DFT results

Compound & Symmetry & Functional & Remark & Result \\
\hline
Cu1 Ge2 Si1 Sr2 & Fmmm, orthorhombic & DFT (r2SCAN) & metallic, and in good metals electrons carry most of the heat & bulk over shear modulus 1.26; longitudinal sound speed 5.08 km/s; transverse sound speed 3.16 km/s; mean sound speed 3.48 km/s; Debye temperature 362 K; minimum lattice thermal conductivity 0.77 W/(m K) \\
Tl2Cu3PdF12 & C2 & DFT (r2SCAN) & - & net moment 0.00 μB/atom \\
Se3 V2 & P21/m, monoclinic & DFT (r2SCAN) & - & bulk modulus 62 GPa \\
Br4 Cs1 In1 & Pnma, orthorhombic & r2SCAN+rVV10 & - & electrons per atom (filled shells, Cs 5p) 6.0; band centre from the valence band top (filled shells, Cs 5p) -6.41 eV; electrons per atom (filled shells, In 5s) 0.9; band centre from the valence band top (filled shells, In 5s) -5.56 eV; electrons per atom (filled shells, In 5p) 1.5; electrons per atom (filled shells, Br 4p) 5.4 \\